formula, system, theory, remark, "vertical ionization energy from occupied level 13 (counted from the HOMO, degenerate levels as one) [eV]", "vertical ionization energy from occupied level 14 (counted from the HOMO, degenerate levels as one) [eV]", "vertical ionization energy from occupied level 15 (counted from the HOMO, degenerate levels as one) [eV]", "vertical ionization energy from occupied level 16 (counted from the HOMO, degenerate levels as one) [eV]", "vertical ionization energy from occupied level 17 (counted from the HOMO, degenerate levels as one) [eV]", "vertical ionization energy from occupied level 18 (counted from the HOMO, degenerate levels as one) [eV]"
gaseous Nb(NMe2)4, name: tetrakis(dimethylamido)niobium, G0W0@ωB97X-D3(BJ)//ωB97X-D3(BJ), not checked against measurements, 15.3, 15.8, 19.5, 22.5, 26.7, 38.7
gaseous Y(EtCp)2, name: bis(ethylcyclopentadienyl)yttrium, G0W0@ωB97X-D3(BJ)//ωB97X-D3(BJ), not checked against measurements, 15.4, 16.6, 17.4, 17.8, 20.3, 22.1